Simulation summary

With r2SCAN, we obtain for Ba$_{2}$HfTiO$_{6}$ (#225) an energy separation between the two highest valence bands of 0.00 eV.